First-principles data

Ru in an interstitial position (Ru(i)) in corundum (Al2O3) (in the lowest form on its migration path) was studied in GGA-PBEsol (remark: a rival form or path lies close; the supercell may bias an open shell's anisotropy; not checked against measurements), where its lowest principal value of the defect elastic dipole, q = +1, Fermi energy at the valence-band maximum (expansion positive) equals 17.7 eV, its middle principal elastic dipole moment at charge +1, Fermi level at VBM (sign convention: positive expands the crystal) equals 19.7 eV and its largest principal value of the elastic dipole tensor in charge state +1 with the Fermi level at the VBM (positive for lattice expansion) equals 34.6 eV. Within DD-r2SCAN, Li replacing Al (LiAl) in w-AlN (in its lowest form at each charge) (remark: not checked against measurements) is found to have a lowest principal value of the defect elastic dipole, q = -1, Fermi energy at the valence-band maximum (expansion positive) of -4.3 eV, a middle principal elastic dipole moment at charge -1, Fermi level at VBM (sign convention: positive expands the crystal) of 10.8 eV and a largest principal value of the elastic dipole tensor in charge state -1 with the Fermi level at the VBM (positive for lattice expansion) of 10.8 eV. Within HSE, C replacing N (CN) in sinoite (Si2N2O) (in its lowest form at each charge) (remark: the supercell may bias an open shell's anisotropy; not checked against measurements) is found to have a minimum principal component of the elastic dipole tensor for q = 0 (positive = expansive) of 2.5 eV, a P_2 (q = 0), elastic dipole tensor eigenvalue with P_1 ≤ P_2 ≤ P_3 (positive for expansion) of 5.0 eV and a maximum eigenvalue of the elastic dipole tensor P_ij for q = 0 (positive = expansive) of 6.6 eV. C on Si's site in β-Si3N4 in P63/m (in its lowest form at each charge) was studied in r²SCAN (remark: not checked against measurements), where its minimum principal component of the elastic dipole tensor for q = 0 (positive = expansive) equals -18.4 eV, its P_2 (q = 0), elastic dipole tensor eigenvalue with P_1 ≤ P_2 ≤ P_3 (positive for expansion) equals -18.0 eV and its maximum eigenvalue of the elastic dipole tensor P_ij for q = 0 (positive = expansive) equals -16.0 eV. Ga replacing Si (GaSi) in low quartz (SiO2) (in its lowest form at each charge) was studied in HSE (remark: not checked against measurements), where its lowest principal value of the defect elastic dipole, q = -1, Fermi energy at the valence-band maximum (expansion positive) equals 0.2 eV, its middle principal elastic dipole moment at charge -1, Fermi level at VBM (sign convention: positive expands the crystal) equals 1.1 eV and its largest principal value of the elastic dipole tensor in charge state -1 with the Fermi level at the VBM (positive for lattice expansion) equals 4.7 eV. The vacancy–O complex (VC–OC) in 4H-SiC (in the lowest form on its migration path) was studied in GGA-PBEsol (remark: a rival form or path lies close; not checked against measurements), where its minimum principal component of the elastic dipole tensor for q = 0 (positive = expansive) equals -21.8 eV, its P_2 (q = 0), elastic dipole tensor eigenvalue with P_1 ≤ P_2 ≤ P_3 (positive for expansion) equals 2.8 eV and its maximum eigenvalue of the elastic dipole tensor P_ij for q = 0 (positive = expansive) equals 10.3 eV. Interstitial Ru in monoclinic HfO2 in P21/c (in its lowest form at each charge) was studied in DD-r2SCAN (remark: not checked against measurements), where its minimum principal component of the elastic dipole tensor for q = 0 (positive = expansive) equals 5.4 eV, its P_2 (q = 0), elastic dipole tensor eigenvalue with P_1 ≤ P_2 ≤ P_3 (positive for expansion) equals 9.7 eV and its maximum eigenvalue of the elastic dipole tensor P_ij for q = 0 (positive = expansive) equals 23.0 eV. Ti on In's site next to interstitial O in bixbyite In2O3 in Ia-3 (in its lowest form at each charge) was studied in HSE (remark: not checked against measurements), where its lowest principal value of the defect elastic dipole, q = +1, Fermi energy at the valence-band maximum (expansion positive) equals -2.8 eV, its middle principal elastic dipole moment at charge +1, Fermi level at VBM (sign convention: positive expands the crystal) equals -0.5 eV and its largest principal value of the elastic dipole tensor in charge state +1 with the Fermi level at the VBM (positive for lattice expansion) equals 1.8 eV. Within r²SCAN, Ni in an interstitial position (Ni(i)) in monoclinic Ga2O3 (in the lowest form on its migration path) (remark: a rival form or path lies close; the supercell may bias an open shell's anisotropy; not checked against measurements) is found to have a lowest principal value of the defect elastic dipole, q = +2, Fermi energy at the valence-band maximum (expansion positive) of 11.8 eV, a middle principal elastic dipole moment at charge +2, Fermi level at VBM (sign convention: positive expands the crystal) of 18.6 eV and a largest principal value of the elastic dipole tensor in charge state +2 with the Fermi level at the VBM (positive for lattice expansion) of 19.5 eV. Substitutional W (WCo) in α-Co was studied in RPBE (remark: this method missed its lab check), where its lowest eigenvalue of the elastic dipole tensor (positive for lattice expansion) equals 3.6 eV, its middle principal value of the elastic dipole tensor P_ij (positive = expands the crystal) equals 4.9 eV and its largest principal value of the elastic dipole tensor (positive for lattice expansion) equals 4.9 eV. A Mn substitutional in C in Fd$\bar{3}$m (lowest formation energy configuration for each q) was studied in HSE, where its minimum principal component of the elastic dipole tensor for q = 0 (positive = expansive) equals 24.0 eV, its P_2 (q = 0), elastic dipole tensor eigenvalue with P_1 ≤ P_2 ≤ P_3 (positive for expansion) equals 24.0 eV and its maximum eigenvalue of the elastic dipole tensor P_ij for q = 0 (positive = expansive) equals 28.9 eV. The O–O complex (ON–ON) in c-BN (in its lowest form at each charge) was studied in r²SCAN (remark: the pair may not be bound; not checked against measurements), where its lowest principal value of the defect elastic dipole, q = +2, Fermi energy at the valence-band maximum (expansion positive) equals 3.1 eV, its middle principal elastic dipole moment at charge +2, Fermi level at VBM (sign convention: positive expands the crystal) equals 3.6 eV and its largest principal value of the elastic dipole tensor in charge state +2 with the Fermi level at the VBM (positive for lattice expansion) equals 4.3 eV.